Simulation summary

At the rVV10 level, HfSnS2Se2 (Pm) shows a shear modulus (Hill average) of 14.99 GPa, a Young's modulus (Hill average) of 38.66 GPa and a Poisson's ratio (Hill average) of 0.289.
At the DFT (PBEsol) level, ordered In0.2Ga0.4Al0.4Sb (I-4m2) shows a shear modulus (Hill average) of 27.71 GPa, a Young's modulus (Hill average) of 70.26 GPa, an elastic constant C11 of 92.69 GPa, an elastic constant C12 of 20.99 GPa and an elastic constant C13 of 37.79 GPa.
According to PET-OMat-S (machine-learned potential), MgHg2Te3 (Imm2) has a shear modulus (Hill average) of 13.07 GPa, a Young's modulus (Hill average) of 34.56 GPa, a Poisson's ratio (Hill average) of 0.322, a longitudinal speed of sound in a polycrystal of 2.833 km/s, a transverse speed of sound in a polycrystal of 1.451 km/s and an elastic Debye temperature of 146.5 K.
According to PET-OMat-S (machine-learned potential), Ta6GaSb (Pm-3) has a shear modulus (Hill average) of 48.03 GPa, a Young's modulus (Hill average) of 132.4 GPa, an elastic constant C11 of 249.2 GPa, an elastic constant C12 of 147.1 GPa, an elastic constant C44 of 46.12 GPa and a Poisson's ratio (Hill average) of 0.378.
According to MACE-MPA-0 (machine-learned potential), La2OSe2 (Ibam) has a shear modulus (Hill average) of 27.22 GPa, a Young's modulus (Hill average) of 72.59 GPa, a Poisson's ratio (Hill average) of 0.333, a longitudinal speed of sound in a polycrystal of 4.202 km/s, a transverse speed of sound in a polycrystal of 2.101 km/s and an elastic Debye temperature of 242.2 K.
At the MACE-MPA-0 (machine-learned potential) level, ordered Sc0.25Ga0.5Al0.25N (Amm2) shows a shear modulus (Hill average) of 73.19 GPa, a Young's modulus (Hill average) of 188.7 GPa, a Poisson's ratio (Hill average) of 0.289, a longitudinal speed of sound in a polycrystal of 7.333 km/s, a transverse speed of sound in a polycrystal of 3.996 km/s and an elastic Debye temperature of 577.9 K.
At the PET-OMat-S (machine-learned potential) level, La2Ag3NiAl2 (P3m1) shows a shear modulus (Hill average) of 26.37 GPa, a Young's modulus (Hill average) of 70.29 GPa, an elastic constant C11 of 117.3 GPa, an elastic constant C12 of 60.32 GPa, an elastic constant C13 of 46.75 GPa and an elastic constant C33 of 94.65 GPa.
According to rigid-ion Morse (force field), ordered MgSn0.5Ge0.5O3 (R3) has a shear modulus (Hill average) of 78.98 GPa, a Young's modulus (Hill average) of 204.3 GPa, a highest zone-centre vibration of the computed cell of 805.1 cm⁻¹, a Poisson's ratio (Hill average) of 0.294, a longitudinal speed of sound in a polycrystal of 7.188 km/s and a transverse speed of sound in a polycrystal of 3.885 km/s.
According to PET-OMAD-S (machine-learned potential), NbTa2VC2 (Pm) has a shear modulus (Hill average) of 95.50 GPa, a Young's modulus (Hill average) of 249.9 GPa, a Poisson's ratio (Hill average) of 0.308, a longitudinal speed of sound in a polycrystal of 5.517 km/s, a transverse speed of sound in a polycrystal of 2.904 km/s and an elastic Debye temperature of 411.7 K.
At the PET-OMAD-S (machine-learned potential) level, TiMoSi (Fmmm) shows a shear modulus (Hill average) of 96.19 GPa, a Young's modulus (Hill average) of 244.5 GPa, a Poisson's ratio (Hill average) of 0.271, a longitudinal speed of sound in a polycrystal of 6.836 km/s, a transverse speed of sound in a polycrystal of 3.831 km/s and an elastic Debye temperature of 520.4 K.
At the MACE-MPA-0 (machine-learned potential) level, LuAlTa2O8 (Cmmm) shows a shear modulus (Hill average) of 91.37 GPa, a Young's modulus (Hill average) of 235.7 GPa, a Poisson's ratio (Hill average) of 0.290, a longitudinal speed of sound in a polycrystal of 6.162 km/s, a transverse speed of sound in a polycrystal of 3.353 km/s and an elastic Debye temperature of 489.4 K.
According to MACE-MPA-0+D3(BJ) (machine-learned potential), ordered MoSe1.25S0.25Te0.5 (P1) has a shear modulus (Hill average) of 26.71 GPa, a Young's modulus (Hill average) of 68.60 GPa and a Poisson's ratio (Hill average) of 0.284.
At the MACE-MPA-0 (machine-learned potential) level, Ir3Ni3Ge2Si (P-62m) shows a shear modulus (Hill average) of 58.50 GPa, a Young's modulus (Hill average) of 161.7 GPa, an elastic constant C11 of 291.0 GPa, an elastic constant C12 of 167.0 GPa, an elastic constant C13 of 213.2 GPa and an elastic constant C33 of 291.2 GPa.
According to PET-MAD-S 1.6 (machine-learned potential), Rb2LiOCl (P4/mmm) has a shear modulus (Hill average) of 15.86 GPa, a Young's modulus (Hill average) of 40.24 GPa, an elastic constant C11 of 59.90 GPa, an elastic constant C12 of 13.72 GPa, an elastic constant C13 of 7.43 GPa and an elastic constant C33 of 86.11 GPa.
At the PET-OMat-S (machine-learned potential) level, La3AlS (Pm-3m) shows a shear modulus (Hill average) of 25.50 GPa, a Young's modulus (Hill average) of 65.42 GPa, an elastic constant C11 of 127.1 GPa, an elastic constant C12 of 11.74 GPa, an elastic constant C44 of 13.69 GPa and a Poisson's ratio (Hill average) of 0.283.
At the PET-MAD-S 1.6 (machine-learned potential) level, KCa2InI6 (R3) shows a shear modulus (Hill average) of 5.87 GPa, a Young's modulus (Hill average) of 15.73 GPa, an elastic constant C11 of 25.19 GPa, an elastic constant C12 of 15.14 GPa, an elastic constant C13 of 12.67 GPa and an elastic constant C33 of 18.59 GPa.
At the DFT (PBEsol) level, TiMnCoGe (F-43m) shows a shear modulus (Hill average) of 120.8 GPa, a Young's modulus (Hill average) of 307.1 GPa, an elastic constant C11 of 381.4 GPa, an elastic constant C12 of 144.9 GPa, an elastic constant C44 of 122.5 GPa and a Poisson's ratio (Hill average) of 0.271.
According to PET-OMat-S (machine-learned potential), ZrTi2NbGe2 (P4mm) has a shear modulus (Hill average) of 58.42 GPa, a Young's modulus (Hill average) of 153.3 GPa, an elastic constant C11 of 171.5 GPa, an elastic constant C12 of 139.0 GPa, an elastic constant C13 of 83.64 GPa and an elastic constant C33 of 270.6 GPa.
At the SevenNet-l3i5 (machine-learned potential) level, Zn7S4TeSe2 (Cm) shows a shear modulus (Hill average) of 23.91 GPa, a Young's modulus (Hill average) of 63.59 GPa, a Poisson's ratio (Hill average) of 0.330, a longitudinal speed of sound in a polycrystal of 4.519 km/s, a transverse speed of sound in a polycrystal of 2.278 km/s and an elastic Debye temperature of 269.7 K.
At the SevenNet-l3i5 (machine-learned potential) level, ZrPbO4 (Cmmm) shows a shear modulus (Hill average) of 60.69 GPa, a Young's modulus (Hill average) of 160.8 GPa, a Poisson's ratio (Hill average) of 0.325, a longitudinal speed of sound in a polycrystal of 5.709 km/s, a transverse speed of sound in a polycrystal of 2.908 km/s and an elastic Debye temperature of 402.8 K.
According to SevenNet-l3i5 (machine-learned potential), Sr2As2O2Te3 (C2/m) has a shear modulus (Hill average) of 15.75 GPa, a Young's modulus (Hill average) of 38.54 GPa, a Poisson's ratio (Hill average) of 0.224, a longitudinal speed of sound in a polycrystal of 2.941 km/s, a transverse speed of sound in a polycrystal of 1.755 km/s and an elastic Debye temperature of 193.5 K.
At the MACE-MPA-0 (machine-learned potential) level, Co4HfGa3 (Im-3m) shows a shear modulus (Hill average) of 69.19 GPa, a Young's modulus (Hill average) of 183.0 GPa, a highest zone-centre vibration of the computed cell of 236.3 cm⁻¹, an energy of mixing from CoGa and CoHf in the Pm-3m structure of -25.50 meV/atom, a Poisson's ratio (Hill average) of 0.322 and a longitudinal speed of sound in a polycrystal of 5.120 km/s.
According to PET-MAD-S 1.6 (machine-learned potential), KIrS2 (P-3m1) has a shear modulus (Hill average) of 34.44 GPa, a Young's modulus (Hill average) of 88.56 GPa, an elastic constant C11 of 135.1 GPa, an elastic constant C12 of 48.30 GPa, an elastic constant C13 of 39.96 GPa and an elastic constant C33 of 101.0 GPa.
At the PET-OMAD-S (machine-learned potential) level, Sc3Ru2Al (P4/mmm) shows a shear modulus (Hill average) of 57.93 GPa, a Young's modulus (Hill average) of 148.5 GPa, an elastic constant C11 of 216.0 GPa, an elastic constant C12 of 69.30 GPa, an elastic constant C13 of 74.56 GPa and an elastic constant C33 of 161.4 GPa.
According to MACE-MPA-0 (machine-learned potential), ZnAg2TiS4 (I-4) has a shear modulus (Hill average) of 16.68 GPa, a Young's modulus (Hill average) of 45.26 GPa, an elastic constant C11 of 66.33 GPa, an elastic constant C12 of 46.99 GPa, an elastic constant C13 of 45.79 GPa and an elastic constant C33 of 63.15 GPa.
At the SevenNet-l3i5 (machine-learned potential) level, ordered Sn0.4Si0.5Ge0.1 (Imm2) shows a shear modulus (Hill average) of 25.80 GPa, a Young's modulus (Hill average) of 67.60 GPa, a highest zone-centre vibration of the computed cell of 426.9 cm⁻¹, an energy of mixing from Sn2Si3 and Sn2Ge3 in the Imm2 structure of 2.833 meV/atom, a Poisson's ratio (Hill average) of 0.310 and a Vickers hardness (empirical estimate) of 3.895 GPa.
According to SevenNet-l3i5+D3(BJ) (machine-learned potential), Pb2HfTiO6 (Imm2) has a shear modulus (Hill average) of 45.02 GPa, a Young's modulus (Hill average) of 119.0 GPa, a Poisson's ratio (Hill average) of 0.322, a longitudinal speed of sound in a polycrystal of 4.468 km/s, a transverse speed of sound in a polycrystal of 2.289 km/s and an elastic Debye temperature of 314.9 K.
According to PET-OMAD-S (machine-learned potential), CaO (P63/mmc) has a shear modulus (Hill average) of 35.74 GPa, a Young's modulus (Hill average) of 94.94 GPa, an elastic constant C11 of 123.8 GPa, an elastic constant C12 of 94.90 GPa, an elastic constant C13 of 48.37 GPa and an elastic constant C33 of 200.7 GPa. In the lab, CaO (Fm-3m) shows a Young's modulus of 200 GPa (ceramic). In the lab, CaO (rock salt, Fm-3m) shows a shear modulus of 81 GPa (298 K, Hill average of single-crystal constants, ultrasonic pulse).
According to PET-OMat-S+D3(BJ) (machine-learned potential), YScInN3 (Imm2) has a shear modulus (Hill average) of 103.2 GPa, a Young's modulus (Hill average) of 258.0 GPa, a Poisson's ratio (Hill average) of 0.250, a longitudinal speed of sound in a polycrystal of 7.021 km/s, a transverse speed of sound in a polycrystal of 4.051 km/s and an elastic Debye temperature of 572.5 K.
According to vdW-DF, LaAgO (P4/nmm) has a shear modulus (Hill average) of 17.32 GPa, a Young's modulus (Hill average) of 46.26 GPa, an elastic constant C11 of 86.52 GPa, an elastic constant C12 of 32.28 GPa, an elastic constant C13 of 30.68 GPa and an elastic constant C33 of 65.09 GPa.
According to SevenNet-0 (machine-learned potential), ZnAg3 (Pmmm) has a shear modulus (Hill average) of 11.68 GPa, a Young's modulus (Hill average) of 33.55 GPa, a Poisson's ratio (Hill average) of 0.436, a longitudinal speed of sound in a polycrystal of 3.323 km/s, a transverse speed of sound in a polycrystal of 1.118 km/s and an elastic Debye temperature of 146.4 K.
At the SevenNet-l3i5 (machine-learned potential) level, Co2RhNi3Sc6 (Immm) shows a shear modulus (Hill average) of 34.64 GPa, a Young's modulus (Hill average) of 94.95 GPa, a Poisson's ratio (Hill average) of 0.370, a longitudinal speed of sound in a polycrystal of 5.373 km/s, a transverse speed of sound in a polycrystal of 2.437 km/s and an elastic Debye temperature of 325.9 K.